First-principles data

TiSb2 in I4/mcm, no. 140, start: HSE06 / G₀W₀@HSE06 with spin-orbit coupling / G0W0 class margin: 0.00 eV
Cu3Li7Na4SiTe9 in C222_1, no. 20 / HSEsol / theoretical band-gap energy: 1.86 eV
RhSr2O5 in P2_1/c, no. 14, (1 0 -1) slab / r2SCAN (remark: perhaps lowered by a distortion) / γ_surf: 0.64 J m⁻²
RuCrSmSrO6 in P2_1, no. 4 / HSE06 (remark: 4f levels left out) / theoretical band-gap energy: 1.18 eV
Pd2V2N in R-3m, no. 166 / r2SCAN / volume per atom: 12.1 Å3/atom
FeCoGe2 in P-31m / r2SCAN (remark: the magnetic order is undecided) / net spin moment: 0.00 Bohr magnetons per atom
AuCuGe in I-4m2, no. 119 / r2SCAN / calculated density: 10.63 g/cm^3 / E_compound − E_competing phases: 20 meV atom⁻¹ / E_coh per atom: 3.75 eV atom⁻¹ / D(EF): 0.22 per eV per atom
Al2CO in Pna2_1, no. 33 / r2SCAN / net spin moment: 0.00 Bohr magnetons per atom
TaY2O5 in C2/m, no. 12 / r2SCAN / volume per atom: 13.6 Å3/atom
VRhS4 in Pc, no. 7 / r2SCAN+rVV10 / ΔEf: -0.76 eV atom⁻¹
CoNiTe3 in R-3m, no. 166 / r2SCAN+rVV10 / volume per atom: 21.9 Å3/atom
InRbGeCl6 in P-1, no. 2 / r2SCAN / calculated density: 2.86 g/cm^3 / E_compound − E_competing phases: 21 meV atom⁻¹ / E_coh per atom: 3.09 eV atom⁻¹
Mo3GaN5 in P31m, no. 157 / r2SCAN (remark: the magnetic order is undecided) / maximum local magnetic moment: 0.18 μB / saturation magnetization: 0.01 T / absolute value of the spin polarization at EF: 63 % / energy of the lowest non-ferromagnetic order relative to the ferromagnetic state: 0.0 meV per magnetic atom
HgBeSe2 in P3 / r2SCAN+rVV10 / ΔEf: -0.54 eV atom⁻¹
HfRu5Cu2 in P3, no spin / r2SCAN / volume per atom: 14.2 Å3/atom
SnFe2Zr2 in P4/mbm, no. 127 / PBEsol / B0: 131 GPa